Calculations on conduction electrons in β-TeO2 with r²SCAN+SOC yield a highest power factor over relaxation time (300 K) of 3.5 ×10¹⁰ W/(m K² s), a highest power factor over relaxation time (600 K) of 9.2 ×10¹⁰ W/(m K² s) and a highest power factor over relaxation time (900 K) of 15 ×10¹⁰ W/(m K² s). Calculations on monoclinic copper palladium fluoride CuPdF4 [P21/c, #14] (at a temperature of 300 K) with r²SCAN+rVV10 yield a median free path (heat carriers) of 7.4 nm, a median speed (heat carriers) of 2.2 km/s and a median lifetime (heat carriers) of 3.3 ps. Calculations on monoclinic calcium phosphide Ca5P8 [C2/m, #12] (at a temperature of 300 K) with r²SCAN yield a median free path (heat carriers) of 29 nm, a median speed (heat carriers) of 3.3 km/s and a median lifetime (heat carriers) of 7.7 ps. With r²SCAN, we obtain for hexagonal Mo2Cs3O6F3 [P63/mmc, #194] a formation energy of -2.55 eV/atom. Calculations on TiCuSi [Pnma] with r²SCAN yield a thermal pressure at 300 K (a) of 4.4 MPa/K, a thermal pressure at 300 K (b) of 4.7 MPa/K and a thermal pressure at 300 K (c) of 4.8 MPa/K. With r²SCAN, we obtain for orthorhombic hafnium aluminum nitride Hf3AlN [Cmcm, #63] a rms displacement at 298 K (N, a) of 0.062 Å, a rms displacement at 298 K (N, b) of 0.066 Å and a rms displacement at 298 K (N, c) of 0.065 Å. Calculations on tetragonal indium selenide In2Se5 [I4/m, #87] with r²SCAN+rVV10 yield a vibrational free energy (50 K) of 23 meV/atom, a vibrational free energy (100 K) of 17 meV/atom, a vibrational free energy (200 K) of -9 meV/atom, a vibrational free energy (298 K) of -47 meV/atom, a vibrational free energy (600 K) of -204 meV/atom and a vibrational free energy (1000 K) of -474 meV/atom. With r²SCAN+U, we obtain for triclinic zinc vanadium oxide ZnV3O7 [P-1, #2] a vibrational free energy (50 K) of 71 meV/atom, a vibrational free energy (100 K) of 70 meV/atom, a vibrational free energy (200 K) of 62 meV/atom, a vibrational free energy (298 K) of 47 meV/atom, a vibrational free energy (600 K) of -34 meV/atom and a vibrational free energy (1000 K) of -196 meV/atom.